First-principles data

| formula | space group | case | theory | remark | result |
|---|---|---|---|---|---|
| tetragonal Hf1 O6 Pb1 Sr2 | P4/mmm | - | DFT (PBE) | doubtful | hole mass (harmonic mean over directions) 0.589 m_e |
| wurtzite AlP | - | - | DFT (PBE) | - | hole mass (harmonic mean over directions) 0.439 m_e; shear modulus (Hill average) 45.44 GPa; Young's modulus (Hill average) 115.2 GPa; elastic constant C11 149.5 GPa; elastic constant C12 56.20 GPa |
| monoclinic Ag1 Cu5 I6 | Pm | +1.5% uniaxial strain along [010], other dimensions held | PBE+D3+SOC | - | hole mass (harmonic mean over directions) 0.398 m_e |
| monoclinic Lu1 O4 Ta1 | P2₁/c | - | DFT (PBEsol) | doubtful | hole mass (harmonic mean over directions) 2.518 m_e |